First-principles data

According to optB88-vdW//r²SCAN+rVV10, an inhibitor layer of trimethoxy(phenyl)silane (bound by SiPh(OMe)3 → SiC9H13O3* + ½ H2) on Cu(111) (clean surface) (1.48 nm² cell) (remark: r2SCAN+rVV10 missed its lab check on layers' densities and losses; this layer may not form) has a reaction energy per added molecule (from 0 to 0.7 per nm²) of -0.14 eV and a reaction energy per added molecule (from 0.7 to 1.3 per nm²) of -0.22 eV.
At the RPBE//r²SCAN+rVV10 level, an inhibitor layer of trichloro(propyl)silane (bound by Si(nPr)Cl3 → SiC3H7* + 3 Cl*) on Mo(110) (clean surface) (1.54 nm² cell) (remark: r2SCAN+rVV10 missed its lab check on layers' densities and losses; the first product reacted further) shows a reaction energy per added molecule (from 0 to 0.7 per nm²) of -3.72 eV, a reaction energy per added molecule (from 0.7 to 1.3 per nm²) of -3.48 eV and a reaction energy per added molecule (from 1.3 to 2 per nm²) of -1.69 eV.
At the optB88-vdW on rev-vdW-DF2 geometries level, an ordered monolayer of the thiol C11H24OS (R-SH → RS* + H*, R = 11-hydroxyundecyl, H* on a surface anion) on clean (-111) surface of monoclinic HfO2 (remark: not checked against measurements; a small difference, which magnifies errors; at one density or more, protons moved, so the layer isn't quite the equation's product) shows a reaction energy per added molecule (on going from 2.29 to 4.58 per nm², negative if favourable) of -2.3 eV.
At the rev-vdW-DF2 level, an ordered monolayer of the carboxylic acid C12H24O2 (R-COOH → RCOO* + ½ H2, R = undecyl) on bare W(110) (remark: not checked against measurements; a small difference, which magnifies errors) shows a reaction energy per added molecule (on going from 4.04 to 4.72 per nm², negative if favourable) of -3.4 eV.
At the HSE06-D3(BJ)//r²SCAN+rVV10 level, an inhibitor layer of 1,3-diisopropylimidazol-2-ylidene (bound by IiPr → IiPr*) on a-Al2O3 (7.2 OH/nm²) (1.11 nm² cell) (remark: r2SCAN+rVV10 missed its lab check on layers' densities and losses; one more molecule would fit; one patch of a glass that a learned potential made; the slab has a lower form) shows a reaction energy per added molecule (from 0 to 0.9 per nm²) of -2.05 eV and a reaction energy per added molecule (from 0.9 to 1.8 per nm²) of -0.53 eV.
At the optB88-vdW//r²SCAN+rVV10 level, an inhibitor layer of imidazole (bound by imidazole → imidazole*) on a-SiO2 (4.1 OH/nm²) (1.45 nm² cell) (remark: r2SCAN+rVV10 missed its lab check on layers' densities and losses; one patch of a glass that a learned potential made; the slab has a lower form; this layer may not form) shows a reaction energy per added molecule (from 4.1 to 4.8 per nm²) of -0.90 eV and a reaction energy per added molecule (from 4.8 to 5.5 per nm²) of -0.05 eV.
According to HSE06-D3(BJ)//r²SCAN+rVV10, an inhibitor layer of butylamine (bound by BuNH2 → C4H11N*) on non-crystalline Si3N4 with 4.3 surface NH2 and 4.3 surface NH per square nanometer (1.16 nm² cell) (remark: r2SCAN+rVV10 missed its lab check on layers' densities and losses; one patch of a glass that a learned potential made; sensitive to the site; the slab has a lower form) has a reaction energy per added molecule (from 0 to 0.9 per nm²) of -0.93 eV.
At the r²SCAN+rVV10 level, an inhibitor layer of 1-hexene (bound by BuCHCH2 → C6H11* + ½ H2) on Ru(0001) (clean surface) (1.57 nm² cell) (remark: this method missed its lab check on layers' densities and losses) shows a reaction energy per added molecule (from 0 to 0.6 per nm²) of -1.88 eV, a reaction energy per added molecule (from 0.6 to 1.3 per nm²) of -1.83 eV, a reaction energy per added molecule (from 1.3 to 1.9 per nm²) of -1.82 eV, a reaction energy per added molecule (from 1.9 to 2.5 per nm²) of -1.48 eV, a reaction energy per added molecule (from 2.5 to 3.2 per nm²) of -0.77 eV and a reaction energy per added molecule (from 3.2 to 3.8 per nm²) of -1.58 eV.
At the rev-vdW-DF2//r²SCAN+rVV10 level, an inhibitor layer of 1-octanethiol (bound by OctSH → C8H17S* + ½ H2) on TiN (100), bare (1.78 nm² cell) (remark: r2SCAN+rVV10 missed its lab check on layers' densities and losses; the layer may not be full) shows a reaction energy per added molecule (from 5 to 5.6 per nm²) of -1.47 eV.